Simulation summary

Formula, Symmetry, System, Theory, Remark, Result
monoclinic ZrO2, P21/c, "interstitial F next to interstitial H, charge -1, spin 1/2, about C1 symmetry, nucleus: Zr with 7 O at 2.06 to 2.23 Å, 3.42 Å from the atom with the most spin", PBEsol on HSE06 geometries, this charge is never the stable one, integrated spin magnetization in the atom's Voronoi volume 0.041 electrons
bare Ru(0001) substrate, -, "ordered monolayer of the alcohol C12H26O (R-OH → RO* + ½ H2, R = dodecyl), 1-molecule cell, 5.29 molecules/nm²", rev-vdW-DF2, this kind of calculation missed its lab check; such tilts were far too large, tail-group tilt (from surface normal) 7 degrees
bond cleavage in NH2N* yielding NHN* and H* on the Mo/N-terminated (001) facet of β-phase Mo2N, -, -, RPBE//rev-vdW-DF2, -, barrier height from the adsorbed reactant to the transition state 0.83 eV
tetragonal copper dialuminide, "I4/mcm, no. 140", "free-standing (101) nanofilm (thickness 1.87 nm), 30-atomic-layer slab, Al-terminated on both sides, unrelaxed spacing of 0.34 Å to the subsurface Cu layer", PBEsol on rescaled r2SCAN geometries, this method missed its lab check on elements' work functions, Φ 4.56 eV
fluorine-terminated silicon (100) in the 2×1 reconstruction (one F at each end of every dimer), -, "one impact of a neutral 35 eV Ar atom, incident along the normal, on a line that passes 1.31 Å from Si 2.5 Å below the top and 0.63 Å from Si 3.9 Å below the top, slab at 0 K, depths below the host's highest atom, negative above it", r2SCAN molecular dynamics, "one trajectory, not a mean", slab KE at t = 1 fs 0.00 eV; slab KE at t = 6 fs 0.00 eV; slab KE at t = 11 fs 0.01 eV; slab KE at t = 16.1 fs 0.08 eV; slab KE at t = 21.2 fs 0.34 eV; slab KE at t = 26.3 fs 0.62 eV
a-Ta2O5 slab with 4.7 surface OH per nm², -, "reaction C5H13O2Si* + H* → C3H8 + C2H6O2Si* at a full inhibitor layer of trimethoxy(propyl)silane (bound by Si(nPr)(OMe)3 + H* → SiC5H13O2* + CH4O; 1.6 per nm²), 1.27 nm² surface unit cell", ωB97M-V//r2SCAN+rVV10, r2SCAN+rVV10 missed its lab check on layers' densities and losses; one patch of a glass that a learned potential made; the slab has a lower form, activation energy (E_act) 2.07 eV; ΔE_rxn (separated products) 0.52 eV
the gas-phase dissociative ionization e⁻ + PS2 → PS + S⁺ + 2 e⁻, -, -, B2GP-PLYP-D3(BJ)//ωB97X-D3(BJ), not checked against measurements, 0 K thermochemical limit for the reaction 13.41 eV
polar orthorhombic (Pca21) ZrO2 with Gd on 12.5% of the cation sites and Ta on 12.5% of the cation sites, -, "stress-free, one quasi-random Zr24Gd4Ta4O64 cell, single domain, axis 1 the long one and 3 along the polarization as counted from fluorite", r2SCAN, not checked against measurements, elastic constant C11 266 GPa; elastic constant C22 356 GPa; elastic constant C33 341 GPa; elastic constant C23 112 GPa; elastic constant C13 71 GPa; elastic constant C12 101 GPa
low-density amorphous InGaZnO4 (5.24 g/cm³), -, "O atom (bonded to 2 In and 2 Zn; 3.42 Å from the defect) at an O vacancy holding two H (charge +2; as one H on metal and a hydroxyl; the missing O was bonded to 1 In, 1 Ga and 1 Zn; nearest metals Ga at 1.6 Å, Zn at 2.0 Å, Zn at 3.0 Å, In at 3.0 Å and In at 3.6 Å)", r2SCAN, such values missed their lab check; a learned potential made the glass, C_Q(¹⁷O) -1.68 MHz; electric field gradient asymmetry parameter 0.40
hexagonal lanthanum sesquioxide, -, Ar_i defect, DD-RSH-CAM, the carriers may be the host's own; a lower state may be missing; the guest may have taken a host atom's site; r2SCAN misplaces the host's 4f levels; the host's gap may be too wide; this method missed its lab check, charge-state transition level (2+/0) referenced to the VBM 2.16 eV; charge-state transition level (2+/0) under the CBM 4.12 eV
α-quartz SiO2(0001) with a surface F density of 9.7 nm⁻², -, "etch step (*O)SiF3 + FNO(g) → *ONO + SiF4(g) (FNO breaking the last Si-O back bond; once the site has reacted with 1 HF), 1.44 nm² supercell", rev-vdW-DF2//r2SCAN+rVV10, r2SCAN+rVV10 missed its lab check on barriers; a lower path may exist, "E(TS) − E(adsorbed reactants) 1.10 eV; transition-state energy relative to the separated reactants 0.91 eV; activation energy of the reverse reaction starting from the adsorbed products 1.26 eV; overall energy barrier (largest increase from any state to a subsequent one, including desorption) 1.10 eV"
electron-impact ion-pair formation from gas-phase SiHFBr giving SiHF⁺ and Br⁻, -, -, B2GP-PLYP-D3(BJ)//ωB97X-D3(BJ), not checked against measurements, 0 K thermochemical limit for the reaction 8.80 eV
the reaction MoF3* → MoF2* + F* on Si-terminated Mo3Si(110), -, -, harmonic transition-state theory on optB88-vdW//rev-vdW-DF2, the same calculation in rev-vdW-DF2 missed its lab check on barriers; further bonds break past the saddle, "log10 of the forward rate coefficient in s⁻¹ at 200 °C 12.5; log10 of the forward rate coefficient in s⁻¹ at 300 °C 12.7; log10 of the forward rate coefficient in s⁻¹ at 400 °C 12.8; common logarithm of the rate constant of the back reaction in s⁻¹ per site, at 300 °C and unit coverages 10.9"
one La interstitial in carbon-doped oxide (SiCOH) with one in four bridges being CH2, -, "charge state 0, ground-state site in each structural model, averaged over models", HSE06 on r2SCAN geometries, not checked against measurements; the glass is a bond-switching model, solution energy (atomic La reference) -2.37 eV
parallel bilayer of H-MoTe2 with its upper layer shifted 1/6 of the cell's long diagonal from AbA AbA stacking, -, "under a vertical pressure of 2 GPa, sites lettered from the bottom, anions in capitals, AbA BcB is at 1/3", r2SCAN+rVV10, not checked against measurements, GSFE (enthalpy) w.r.t. AbA BcB stacking 105.94 meV per unit cell; interlayer distance between facing atomic planes 3.681 Å; electrostatic potential offset between vacuum plateaus (top minus bottom) -15.8 mV
H/Si0.25Ge0.75(001)-(2×1) (covered except at the reacting site), -, "band of the Si-Si stretch of SiH3 bonded to Si (mixed with the motion of the slab's own bonds; 2 modes per cell) at the reacting site after the step Si2H6(g) → SiH3* + SiH3* (at the two atoms of one dimer (bare Si and bare Si)), 2.5 nm² supercell", PBEsol, not checked against measurements; the product may have lower forms, IR band intensity per simulation cell (electric field along the surface normal) 0.0 km/mol
splitting of chemisorbed CHCHNH2 into adsorbed CHCHNH and a hydrogen adatom on Si-terminated NiSi2(111), -, -, optB88-vdW//rev-vdW-DF2, not checked against measurements, ΔrE for separately adsorbed species -0.47 eV
adsorbate-free Ir(111), -, "C atom (in CO; bonded to O, and to 3 Ir of the surface) of the adsorbed product of the step CoCp(CO)2 → Co(C5H5)(CO)* + CO*, coverage 0.98 × 10¹⁴ cm⁻²", PBEsol ΔSCF on r2SCAN+rVV10 geometries, not checked against measurements; the product may have lower forms, C 1s binding energy shift vs. C bound to O and Co in gaseous CpCo(CO)2 (adsorbate-free surface's work function added) -1.60 eV
"Mo(110), with half a layer of O in threefold hollows (2×1)", -, "C atom (in CO; bonded to O, and to 2 Mo of the surface) of reacted Mo(CO)6 (split into C5MoO5 (on Mo and O) and CO (on Mo)), coverage 0.89 per nm²", PBEsol ΔSCF on r2SCAN+rVV10 geometries, not checked against measurements; other products may be lower, C 1s core-level shift (work function of the adsorbate-free surface added) with respect to C bound to O and Mo in gaseous molybdenum hexacarbonyl -2.93 eV
amorphous MoO3 with 4.1 OH per nm² (a model of molybdenum's native oxide), -, "reaction O-H* + HfI4 → O-HfI3* + HI, 1.46 nm² cell", r2SCAN+rVV10, this method missed its lab check on barriers; includes a rearrangement of the surface; one patch of a glass that a learned potential made, "ETS − EIS, with the adsorbed state as initial state (IS) 0.84 eV"
"chlorinated α-Al2O3(0001), with 5.1 terminal Cl and 5.1 bridging OH per nm²", -, "etch step *AlCl + *O + HF(g) + HF(g) → *AlCl-F + *O-H + HF(g) (HF splitting its H-F bond over AlCl and O, with a second HF as the proton's relay), 1.37 nm² cell", r2SCAN+rVV10, the saddle covers only a later part of the step, "Al-F distance at the transition state (a bond that the reaction forms) 2.08 Å; F-H distance at the transition state (a bond that the reaction forms) 1.30 Å; O-H distance at the transition state (a bond that the reaction forms) 1.00 Å; F-H distance at the transition state (a bond that the reaction breaks, shorter of two) 1.06 Å; F-H distance at the transition state (a bond that the reaction breaks, longer of two) 1.55 Å"
amorphous MoO3 with 4.1 OH per nm² (a model of molybdenum's native oxide) versus amorphous SiO2 with 4.1 OH per nm², -, "initial uptake of tricarbonyl(trimethylenemethane)ruthenium after the inhibitor trimethoxy(propyl)silane (100 Pa; a full layer wherever it stays), precursor at 10 Pa", transition-state theory on HSE06-D3(BJ)//r2SCAN+rVV10 (no better than guessing on published processes), "r2SCAN+rVV10 missed its lab check on sticking probabilities; first steps on ideal surfaces, not a film's selectivity; one patch of a glass that a learned potential made; the limits are for a further step that takes 1 s or no time; the reference surface relaxed to a lower form; the slab has a lower form; this approach missed its lab check on selectivity; uptake on oxidised Mo is rough", lower limit of log10 of the uptake rate on oxidised Mo over that on SiO2 at 250 °C 1.4; lower limit of log10 of the uptake rate on oxidised Mo over that on SiO2 at 350 °C -0.6; upper bound on log10(rox-Mo/r_SiO2) at 250 °C 3.7; upper bound on log10(rox-Mo/r_SiO2) at 350 °C 6.1
the fcc Au(111) / fcc Ir(111) junction, -, "listed from the bottom up, matched at 12:13 surface cells, strained by up to 1.5%, each crystal's close-packed rows turned from the last one's by 16°", r2SCAN, an idealized interface, out-of-plane layer separation Δz across the Ir-on-Au interface 2.42 Å; d_min(Au–Ir) across the lower Au/upper Ir interface 2.86 Å
the gas-phase dissociative ionization e⁻ + n-C3F7 → C3F6⁺ + F + 2 e⁻, -, parent molecule: heptafluoropropyl radical, PBE0-D3(BJ)//ωB97X-D3(BJ), not checked against measurements, 0 K thermochemical limit for the reaction 12.77 eV
AbA-BcB-AbA-stacked 3-layer MoS2, -, "stacking read from the bottom up, capitals denote anions, perpendicular displacement field D/ε0, positive from bottom to top, ions clamped", HSE06 on r2SCAN+rVV10 geometries, not checked against measurements, calculated band gap under an applied electric field of -2 V/nm 1.307 eV; calculated band gap under an applied electric field of 0 V/nm 1.579 eV; calculated band gap under an applied electric field of 2 V/nm 1.306 eV
monoclinic HfO2, P21/c, "F on O's site next to interstitial N, in its lowest form at each charge", HSE06, the pair may not be bound; the supercell may bias an open shell's anisotropy; not checked against measurements, "lowest principal elastic dipole moment at charge +3 and EF = Ev (positive sign: defect expands the lattice) 2.6 eV; middle principal elastic dipole moment at charge +3, Fermi level at VBM (sign convention: positive expands the crystal) 13.0 eV; elastic dipole tensor, max. principal value (q = +3, EF at VBM, > 0 for expansion) 15.1 eV"
tetragonal Nb5Ni4P4, "I4/m, no. 87", r²SCAN geometry, r2SCAN + Boltzmann transport with a constant mean free path, not checked against measurements, "transverse ordinary magnetoresistance Δρ/ρ0 (three-axis mean, B × mean free path = 100 T·nm) 2.6 %; transverse ordinary magnetoresistance Δρ/ρ0 (three-axis mean, B × mean free path = 1000 T·nm) 64 %; orbital Δρ/ρ (B ∥ I, three-axis average, Bℓ = 100 T nm) 1.3 %; orbital Δρ/ρ (B ∥ I, three-axis average, Bℓ = 1000 T nm) 24 %"
Ga-site Bi in free-standing GaSe single layer, -, -, rev-vdW-DF2, not checked against measurements, E_form of the neutral defect relative to elemental solid Bi and solid Ga 1.92 eV
Si substituting for Ni at the metastable form of the coincidence interface of Si-terminated NiSi2(111) with O-terminated α-quartz SiO2(0001), -, "substituting on the most compressed Ni site, one antisite atom per 0.88 nm², matched at 7:4 surface cells, rotated by 19.1°, SiO2 strained by 2.4% and 2.4%", r2SCAN, "not checked against measurements; an idealized interface, with no sites tried inside the SiO2; the partner has distorted; the clean interface may be only metastable", E_seg relative to a substitutional site in bulk NiSi2 (negative if bound) 0.17 eV
Σ = 29 [11-2] (423) symmetrical tilt boundary of f.c.c. silver, -, -, RPBE, the same calculation in r2SCAN missed its lab check, grain boundary energy per unit area 0.420 J/m2
amorphous In-Ga-Zn oxide (In:Ga:Zn = 5:1:6), -, "Zn atom (bonded to 3 O at 1.89 to 1.92 Å), defect-free, quenched sample 1", r2SCAN, such values missed their lab check; a learned potential made the glass, ⁶⁷Zn C_Q 50.1 MHz; electric field gradient asymmetry parameter 0.39
"thermal ALD of MoSi2 on Si-terminated tetragonal MoSi2(112) from MoI4, then SiH3CH3", -, "doses: 10 Pa for 2 s then 100 Pa for 10 s, with 5 s purges", a mean-field microkinetic model on r2SCAN+rVV10//rev-vdW-DF2 (worse than guessing on published processes), "this model missed its lab check; growth from the precursor alone may be false; saturation is unsure, as dense layers rebuild the surface; self-limited growth, off the film's composition, with solid C favoured; the amount may depend on the film's assumed reach", net number of Mo atoms deposited per unit area per cycle at 300 °C 1.2 atoms/nm²; net number of Si atoms deposited per unit area per cycle at 300 °C 0.59 atoms/nm²